Computed values

Crystal & Symmetry & System & Functional & Result \\
\hline
antiperovskite AlY$_{3}$C & - & - & MACE-MPA-0 (machine-learned potential) & formation energy -0.45 eV per atom \\
CuBSeS & I2$_{1}$2$_{1}$2$_{1}$ & 1/1 superlattice & HSE & volume 15.5 Å³ per atom \\
A15 vanadium-gallium & - & - & r²SCAN & magnetic moment 0.42 μB per atom \\
MgCoPtIn & P4/mmm & 1/1 superlattice & LDA & density of states within about 0.4 eV of the Fermi level 0.648 states/eV per atom \\